| Compound | System | Method | Remark | Result |
|---|---|---|---|---|
| the reaction Ni(tmeda)Cl2* + Al(C2H5)3* → Ni(tmeda)Cl* + Al(C2H5)3Cl* on Al-terminated NiAl(100) | tmeda: tetramethylethylenediamine | harmonic transition-state theory on r2SCAN+rVV10//rev-vdW-DF2 | the same calculation in rev-vdW-DF2 missed its lab check on barriers; the barrier may be far too high, as the path may not begin at the reactant's lowest pose | common logarithm of the rate constant of the forward reaction in s⁻¹ per site, at 200 °C and unit coverages 3.3; common logarithm of the rate constant of the forward reaction in s⁻¹ per site, at 300 °C and unit coverages 5.0; common logarithm of the rate constant of the forward reaction in s⁻¹ per site, at 400 °C and unit coverages 6.2; lg(k_rev/s⁻¹) at 300 °C, site-normalised, unit coverages 4.0 |
| wurtzite AlN with 4.17% B and 4.17% Y on the cation sublattice | σ = 0, Al₄₄B₂Y₂N₄₈ SQS (one configuration), lowest path found for P reversal of 48 f.u., no constraint on the path | HSE06 on r2SCAN+rVV10 geometries | - | calculated bandgap (at the transition state) 4.8 eV |
| inward migration of N at the NiSi₂(111) surface with Si termination | 5.9 nitrogen adatoms per square nanometer (3 per cell), all left on the surface but the most weakly bound, which moves from its best surface site to its best buried site no deeper than 2.58 Å | rev-vdW-DF2 | not checked against measurements; the layer reconstructs the surface, and other reconstructions may be lower; a whole plane shifted sideways, so it may depend on the slab's size; the saddle leads to a state with a displaced host atom | overall electronic energy barrier (w/o ZPVE) 1.41 eV; zero-point energy correction to the barrier -0.03 eV; attempt frequency ν0 (T = 300 °C) 7.7e+12 s⁻¹ |
| cyclic C(O)CH₂CH₂CCHCH₂CH₂CH adsorbed on the Pt(111) surface | - | rev-vdW-DF2 | this method missed its lab check | formation energy relative to H₂O(g), CH₄(g) and H₂(g) 7.31 eV |